| formula | symmetry | functional | remark | enthalpy of formation [eV per atom] |
|---|---|---|---|---|
| MgAl₂S₄ | P4̄2m, no. 111 | DFT (LDA) | - | -1.28 |
| TaTiCN | Pmn2₁, no. 31 | hybrid DFT (HSE06) | doubtful: it includes the strain energy of another functional's geometry | -1.12 |
| In₂Al₂PSb₃ | P3m1, no. 156 | DFT (r2SCAN) | - | -0.27 |
| Sr2ZnO2Br2 | C2/m | hybrid DFT (HSE06) | - | -2.28 |
| KS₈ | I4̄m2, no. 119 | MS-B86bl | - | -0.03 |
| Na2PbGeS4 | I-42m | DFT (PBEsol) | - | -0.74 |
| YSc₂InN₄ | I4/mmm, no. 139 | DFT (LDA) | doubtful: it includes the strain energy of another functional's geometry | -1.80 |
| CdGaSbSe | R3m, no. 160 | SevenNet-l3i5 (machine-learned potential) | - | -0.39 |
| SrCa2Al | P4/mmm | DFT (LDA) | - | -0.10 |
| Cu₂ZnSnSe₂S₂ | Pmn2₁, no. 31 | LAK | doubtful: it includes the strain energy of another functional's geometry | -0.57 |
| GeAl₂ZrO₆ | P3̄m1, no. 164 | DFT (PBEsol) | - | -2.54 |
| Sc₄Se₅S | Fdd2, no. 43 | PET-MAD-S 1.6 (machine-learned potential) | - | -2.02 |
| TiNbMo | Imma | OFR2 | doubtful: it includes the strain energy of another functional's geometry | 0.08 |
| NaMgSb | F-43m | DFT (r2SCAN) | - | -0.59 |
| Al₃N₂P | I4̄m2, no. 119 | hybrid DFT (HSE06) | - | -0.98 |
| PbSbO₂Br | Cmcm, no. 63 | DFT (LDA) | - | -1.39 |
| SnGe4SSe4 | R3m | DFT (LDA) | doubtful: it includes the strain energy of another functional's geometry | -0.30 |
| TaNbV₂O₁₀ | Amm2, no. 38 | DFT (PBEsol) | - | -2.47 |
| MgHgC₄N₄S₄ | I4̄, no. 82 | hybrid DFT (HSE06) | doubtful: it includes the strain energy of another functional's geometry | -0.04 |
| InGa4Sb5 | I-4m2 | DFT (r2SCAN) | - | -0.22 |
| CsAu₂F₃ | Immm, no. 71 | vdW-DF3-opt2 | - | -1.14 |
| In₅Sn | C2, no. 5 | AM05 | doubtful: it includes the strain energy of another functional's geometry | 0.01 |
| K2NiF4-type Rb₂MgF₄ | - | DFT (PBEsol) | - | -3.12 |
| Ca2PtAu5Al4 | Cmmm | r²SCAN+D3(BJ)-ATM | - | -0.65 |